Calculated properties

Sr4Nb4O11 (space group P4/mmm) | r2SCAN+DMFT at 600 K | magnetic ions' share of the states at the poorer edge of the gap by DMFT, taken as 0 if there is no gap or a wide band sets it 0.00 %
B1 TaC | r2SCAN | net magnetic moment 0.00 μB per atom
Ti-Ni-Rh compound Ti2NiRh5 (space group Pbam) | r2SCAN | density 10.25 g/cm³ | energy above competing phases 3 meV/atom | cohesive energy 5.79 eV/atom | states at Fermi level 0.69 per eV per atom
Si2N3H (space group Cmc21) | r2SCAN+rVV10 | lowest optical vibration at Γ 215 cm⁻¹ | highest vibration at Γ, with the longitudinal shift 3454 cm⁻¹
Al2Ti7O15 (space group C2/m), (100) surface | r2SCAN | surface energy 1.12 J/m²
yttrium cobalt aluminum germanide (Y2CoAl4Ge2) (space group I4/mmm) | r2SCAN+DMFT at 600 K with a fixed double counting, paramagnetic | paramagnet's gap by DMFT 0.0 eV | mass enhancement by DMFT 1.04 | electronic heat capacity coefficient γ by DMFT, per formula unit 4.4 mJ/(mol K²) | largest instantaneous local moment along one axis by DMFT 1.26 μB | paramagnet's largest lasting local moment along one axis by DMFT 0.03 μB
CdAl2O(BO3)2 (space group R32) | r2SCAN | volume 12.8 Å³ per atom
perovskite MgNaH3 | diffusion Monte Carlo on cohesion (with LDA's fixed nodes, against r2SCAN) | correction by diffusion Monte Carlo to the cohesive energy -0.01 eV per atom